HSE06+D3 predicts that TeAsBr in C2/m has a shortest distance from Te to another atom of 2.635 Å.